First-principles data

harmonic transition-state theory on r2SCAN+rVV10//rev-vdW-DF2 run on dissociation of SiIN(C(CH3)(NCH3))(CH3)* into Me-amd* and SiI* on the Ni-terminated δ-Ni2Si(100) surface (axes b < a < c), Me-amd: N,N'-dimethylacetamidinate (remark: the same calculation in rev-vdW-DF2 missed its lab check on barriers; an adsorbate has partly split) finished: log10 of the rate constant of the forward reaction in s⁻¹ at 200 °C = 4.4, log10 of the rate constant of the forward reaction in s⁻¹ at 300 °C = 5.8, log10 of the rate constant of the forward reaction in s⁻¹ at 400 °C = 6.8
harmonic transition-state theory on RPBE//rev-vdW-DF2 run on dissociation of adsorbed CH3N(CH2)CH3 into adsorbed CH3N(CH)CH3 and H on Cu(111) finished: log10 of the rate constant of the forward reaction in s⁻¹ at 200 °C = 3.4, log10 of the rate constant of the forward reaction in s⁻¹ at 300 °C = 5.2, log10 of the rate constant of the forward reaction in s⁻¹ at 400 °C = 6.5, log10 of the reverse rate coefficient in s⁻¹ per surface site at 300 °C, for unit coverages of the reacting species = 9.0
harmonic transition-state theory on r2SCAN+rVV10//rev-vdW-DF2 run on reaction Ru(acac)* + O* → Ru* + CH3C(O)2CHC(CH3)O* on Ru(10-15), acac: acetylacetonate (remark: the same calculation in rev-vdW-DF2 missed its lab check on barriers; a much lower path may exist) finished: log10 of the forward reaction rate per site in s⁻¹ at unit coverages and 200 °C = -16.4, log10 of the forward reaction rate per site in s⁻¹ at unit coverages and 300 °C = -11.3, log10 of the forward reaction rate per site in s⁻¹ at unit coverages and 400 °C = -7.6, log10 of the reverse rate coefficient in s⁻¹ per surface site at 300 °C, for unit coverages of the reacting species = -2.9
harmonic transition-state theory on rev-vdW-DF2 run on Ta(NH2)Br* → Ta(NH)Br* + H* on the N-terminated ε-TaN(10-11) surface (remark: this method missed its lab check on barriers) finished: log10 of the rate constant of the forward reaction in s⁻¹ at 200 °C = 5.6, log10 of the rate constant of the forward reaction in s⁻¹ at 300 °C = 6.9, log10 of the rate constant of the forward reaction in s⁻¹ at 400 °C = 7.8, log10 of the reverse rate coefficient in s⁻¹ per surface site at 300 °C, for unit coverages of the reacting species = -2.5
harmonic transition-state theory on r2SCAN+rVV10//rev-vdW-DF2 run on elementary step CH3CH* + * → CH3* + CH* on Ir(211) (remark: the same calculation in rev-vdW-DF2 missed its lab check on barriers) finished: log10 of the rate constant of the forward reaction in s⁻¹ at 200 °C = 3.2, log10 of the rate constant of the forward reaction in s⁻¹ at 300 °C = 4.9, log10 of the rate constant of the forward reaction in s⁻¹ at 400 °C = 6.1, log10 of the reverse rate coefficient in s⁻¹ per surface site at 300 °C, for unit coverages of the reacting species = 0.1
harmonic transition-state theory on r2SCAN+rVV10//rev-vdW-DF2 run on the reaction NbI3* → NbI2* + I* on Si-terminated NbSi2(10-12) (remark: the same calculation in rev-vdW-DF2 missed its lab check on barriers; the surface itself rearranges) finished: log10 of the rate constant of the forward reaction in s⁻¹ at 200 °C = 8.3, log10 of the rate constant of the forward reaction in s⁻¹ at 300 °C = 9.1, log10 of the rate constant of the forward reaction in s⁻¹ at 400 °C = 9.6, log10 of the reverse rate coefficient in s⁻¹ per surface site at 300 °C, for unit coverages of the reacting species = 8.1
harmonic transition-state theory on optB88-vdW//rev-vdW-DF2 run on Ti(NH)I3* + H* -> Ti(NH)I2* + HI* on N/Ti-terminated TiN (100) (remark: the same calculation in rev-vdW-DF2 missed its lab check on barriers; only an estimate, as no saddle converged) finished: log10 of the forward reaction rate per site in s⁻¹ at unit coverages and 200 °C = -4.3, log10 of the forward reaction rate per site in s⁻¹ at unit coverages and 300 °C = -1.3, log10 of the forward reaction rate per site in s⁻¹ at unit coverages and 400 °C = 0.9, log10 of the reverse rate coefficient in s⁻¹ per surface site at 300 °C, for unit coverages of the reacting species = 12.2
harmonic transition-state theory on RPBE//rev-vdW-DF2 run on elementary step CH2CO* + * → CH2* + CO* on Ni(111) finished: log10 of the rate constant of the forward reaction in s⁻¹ at 200 °C = 11.1, log10 of the rate constant of the forward reaction in s⁻¹ at 300 °C = 11.5, log10 of the rate constant of the forward reaction in s⁻¹ at 400 °C = 11.8, log10 of the reverse rate coefficient in s⁻¹ per surface site at 300 °C, for unit coverages of the reacting species = 2.2, log10 of the probability of reaction per surface impingement from the gas at 300 °C = -2.8
harmonic transition-state theory on RPBE//rev-vdW-DF2 run on the reaction Al(CH3)2ClF* + TaF4* → Ta(CH3)F4* + Al(CH3)ClF* on Al-terminated Al3Ta(110) (remark: the saddle is only one stage's, and another may be higher; the barrier may be too low, as DFT didn't follow the whole path; DFT didn't follow the whole path) finished: log10 of the forward reaction rate per site in s⁻¹ at unit coverages and 200 °C = -4.8, log10 of the forward reaction rate per site in s⁻¹ at unit coverages and 300 °C = -2.0, log10 of the forward reaction rate per site in s⁻¹ at unit coverages and 400 °C = -0.1, log10 of the reverse rate coefficient in s⁻¹ per surface site at 300 °C, for unit coverages of the reacting species = 1.6
harmonic transition-state theory on optB88-vdW//rev-vdW-DF2 run on the reaction MoO2Br2* → MoO2Br* + Br* on Mo(110) precovered with 6.2 O per nm², 1.12 nm² cell (remark: the same calculation in rev-vdW-DF2 missed its lab check on clean surfaces' barriers; the layer rearranges into a higher form than its reference, and a lower one may exist; it may split as it lands; may be too fast, as any rise to the separated fragments isn't counted) finished: log10 of the rate constant of the forward reaction in s⁻¹ at 200 °C = 8.5, log10 of the rate constant of the forward reaction in s⁻¹ at 300 °C = 9.2, log10 of the rate constant of the forward reaction in s⁻¹ at 400 °C = 9.6
harmonic transition-state theory on rev-vdW-DF2 run on elementary step COH* → CO* + H* at the Al/Co-terminated (110) surface of CoAl (remark: this method missed its lab check on barriers) finished: log10 of the rate constant of the forward reaction in s⁻¹ at 200 °C = 5.5, log10 of the rate constant of the forward reaction in s⁻¹ at 300 °C = 6.9, log10 of the rate constant of the forward reaction in s⁻¹ at 400 °C = 7.9, log10 of the reverse rate coefficient in s⁻¹ per surface site at 300 °C, for unit coverages of the reacting species = -6.0
harmonic transition-state theory on r2SCAN+rVV10//rev-vdW-DF2 run on *CHOH → *COH + *H on NiSi2(111) (Si-terminated) (remark: the same calculation in rev-vdW-DF2 missed its lab check on barriers) finished: log10 of the rate constant of the forward reaction in s⁻¹ at 200 °C = -2.1, log10 of the rate constant of the forward reaction in s⁻¹ at 300 °C = 0.5, log10 of the rate constant of the forward reaction in s⁻¹ at 400 °C = 2.4, log10 of the reverse rate coefficient in s⁻¹ per surface site at 300 °C, for unit coverages of the reacting species = 6.1
harmonic transition-state theory on RPBE//rev-vdW-DF2 run on the reaction CO* → C* + O* on Rh(111) precovered with 4.0 CHC per nm², 1.01 nm² cell (remark: the surface itself rearranges; the barrier may be too high, as the path starts above the reactants' lowest state; the layer rearranges into a higher form than its reference, and a lower one may exist) finished: log10 of the rate constant of the forward reaction in s⁻¹ at 200 °C = -27.0, log10 of the rate constant of the forward reaction in s⁻¹ at 300 °C = -20.2, log10 of the rate constant of the forward reaction in s⁻¹ at 400 °C = -15.3
harmonic transition-state theory on optB88-vdW//rev-vdW-DF2 run on the reaction Al(C2H5)3* → Al(C2H5)2* + C2H5* on Al-terminated RuAl(100) precovered with 14.9 Al per nm², 1.07 nm² cell (remark: the same calculation in rev-vdW-DF2 missed its lab check on clean surfaces' barriers; an adsorbed state may be short-lived; the layer is metastable; no saddle, as the path falls straight to the products; may be too fast, as any rise to the separated fragments isn't counted) finished: log10 of the rate constant of the forward reaction in s⁻¹ at 200 °C = 12.7, log10 of the rate constant of the forward reaction in s⁻¹ at 300 °C = 12.6, log10 of the rate constant of the forward reaction in s⁻¹ at 400 °C = 12.6
harmonic transition-state theory on optB88-vdW//rev-vdW-DF2 run on reaction MoH(Cp)* → Mo(Cp)* + H* on Si-terminated Mo3Si(110) (remark: the same calculation in rev-vdW-DF2 missed its lab check on barriers) finished: log10 of the rate constant of the forward reaction in s⁻¹ at 200 °C = 9.6, log10 of the rate constant of the forward reaction in s⁻¹ at 300 °C = 10.3, log10 of the rate constant of the forward reaction in s⁻¹ at 400 °C = 10.7, log10 of the reverse rate coefficient in s⁻¹ per surface site at 300 °C, for unit coverages of the reacting species = 11.5
harmonic transition-state theory on RPBE//rev-vdW-DF2 run on reaction SiN* → N* + Si* on Si-terminated MnP-type RhSi(011) (axes b < a < c) finished: log10 of the rate constant of the forward reaction in s⁻¹ at 200 °C = 0.6, log10 of the rate constant of the forward reaction in s⁻¹ at 300 °C = 2.8, log10 of the rate constant of the forward reaction in s⁻¹ at 400 °C = 4.3, log10 of the reverse rate coefficient in s⁻¹ per surface site at 300 °C, for unit coverages of the reacting species = 8.3
harmonic transition-state theory on optB88-vdW//rev-vdW-DF2 run on reaction Al(CH3CH(CH2)CH3)(Cp)* → Al(CH3CH(CH2)CH3)* + (Cp)* on Al-terminated θ-CuAl2(001) (remark: the same calculation in rev-vdW-DF2 missed its lab check on barriers; a bond is so stretched that an adsorbate may be little more than its pieces; the path may not begin at the reactant's pose; no saddle was found on the path) finished: log10 of the rate constant of the forward reaction in s⁻¹ at 200 °C = 13.0, log10 of the rate constant of the forward reaction in s⁻¹ at 300 °C = 13.1, log10 of the rate constant of the forward reaction in s⁻¹ at 400 °C = 13.1
harmonic transition-state theory on optB88-vdW//rev-vdW-DF2 run on the reaction Al(CH3CH(CH2)CH3)(Me-amd)* → Al(Me-amd)* + CH3CH(CH2)CH3* on Al/Ir-terminated IrAl(110), Me-amd: N,N'-dimethylacetamidinate (remark: the same calculation in rev-vdW-DF2 missed its lab check on barriers) finished: log10 of the rate constant of the forward reaction in s⁻¹ at 200 °C = 2.9, log10 of the rate constant of the forward reaction in s⁻¹ at 300 °C = 4.8, log10 of the rate constant of the forward reaction in s⁻¹ at 400 °C = 6.2, log10 of the reverse rate coefficient in s⁻¹ per surface site at 300 °C, for unit coverages of the reacting species = 3.6
harmonic transition-state theory on r2SCAN+rVV10//rev-vdW-DF2 run on the reaction Co(cyclo[CCHCHCHCH])(CO)2* → Co(CO)2* + cyclo[CCHCHCHCH]* on Co/Si-terminated CoSi(100) (remark: the same calculation in rev-vdW-DF2 missed its lab check on barriers; the energy of spin polarization is rev-vdW-DF2's; the barrier may be far too high, as the path may not begin at the reactant's lowest pose; only an estimate, as no saddle converged; the slab's lower magnetic state isn't used) finished: log10 of the rate constant of the forward reaction in s⁻¹ at 200 °C = 2.4, log10 of the rate constant of the forward reaction in s⁻¹ at 300 °C = 4.5, log10 of the rate constant of the forward reaction in s⁻¹ at 400 °C = 5.9
harmonic transition-state theory on rev-vdW-DF2 run on dissociation of adsorbed AlBrCl into adsorbed AlBr and an adsorbed Cl atom on Al-terminated γ-TiAl(110) (remark: this method missed its lab check on barriers) finished: log10 of the rate constant of the forward reaction in s⁻¹ at 200 °C = 9.0, log10 of the rate constant of the forward reaction in s⁻¹ at 300 °C = 9.6, log10 of the rate constant of the forward reaction in s⁻¹ at 400 °C = 10.1, log10 of the reverse rate coefficient in s⁻¹ per surface site at 300 °C, for unit coverages of the reacting species = 11.7
harmonic transition-state theory on rev-vdW-DF2 run on SiH2I2* dissociation into SiHI2* and H* on the Si-terminated (112) surface of tetragonal MoSi2 with 12.1 preadsorbed O atoms per nm², cell cross-section 1.24 nm^2 (remark: this method missed its lab check on clean surfaces' barriers; the surface itself rearranges; the layer has a lower arrangement that the search missed; may include a further rebuilding of the surface) finished: log10 of the rate constant of the forward reaction in s⁻¹ at 200 °C = 1.9, log10 of the rate constant of the forward reaction in s⁻¹ at 300 °C = 3.7, log10 of the rate constant of the forward reaction in s⁻¹ at 400 °C = 5.0, log10 of the reverse rate coefficient in s⁻¹ per surface site at 300 °C, for unit coverages of the reacting species = 0.6
harmonic transition-state theory on RPBE//rev-vdW-DF2 run on CH2NC(CH3)NC + O → CHNC(CH3)NC + OH reaction with all species adsorbed on Co(0001) finished: log10 of the forward reaction rate per site in s⁻¹ at unit coverages and 200 °C = 3.3, log10 of the forward reaction rate per site in s⁻¹ at unit coverages and 300 °C = 5.0, log10 of the forward reaction rate per site in s⁻¹ at unit coverages and 400 °C = 6.3, log10 of the reverse rate coefficient in s⁻¹ per surface site at 300 °C, for unit coverages of the reacting species = 4.6
harmonic transition-state theory on RPBE//rev-vdW-DF2 run on *CH3CH2CH2C → *CH3CH2CHC + *H on CoSi2(111) (Si-terminated) finished: log10 of the rate constant of the forward reaction in s⁻¹ at 200 °C = 6.0, log10 of the rate constant of the forward reaction in s⁻¹ at 300 °C = 7.3, log10 of the rate constant of the forward reaction in s⁻¹ at 400 °C = 8.2, log10 of the reverse rate coefficient in s⁻¹ per surface site at 300 °C, for unit coverages of the reacting species = 5.4
harmonic transition-state theory on RPBE//rev-vdW-DF2 run on breakdown of CH2C already adsorbed on Al-terminated Al3Ti(110) into CH2* and adsorbed C (remark: the saddle has no imaginary mode on a rigid slab) finished: log10 of the rate constant of the forward reaction in s⁻¹ at 200 °C = -3.3, log10 of the rate constant of the forward reaction in s⁻¹ at 300 °C = -0.4, log10 of the rate constant of the forward reaction in s⁻¹ at 400 °C = 1.6, log10 of the reverse rate coefficient in s⁻¹ per surface site at 300 °C, for unit coverages of the reacting species = 5.4